r²SCAN run on alpha-Rh2As, neutral As_Rh defect, 24-atom cell, As-rich finished: E_f = 1.77 eV
MACE-MPA-0 (machine-learned potential) run on Ti8C5 (R-3m), neutral Ti vacancy (3-fold site), 26-atom cell, Ti-rich finished: E_f = 3.86 eV